First-principles data

BaMg5Hg2 in Immm / r2SCAN meta-GGA / volume: 26 Å³ per atom
barium zinc selenide Ba2ZnSe3 in Pnma / r2SCAN meta-GGA / volume: 30 Å³ per atom
lanthanum platinum selenide La4PtSe3 in R-3m / r2SCAN+rVV10 / volume: 28 Å³ per atom
SrMg8Hg3S12 in P1 / r2SCANh / volume: 24 Å³ per atom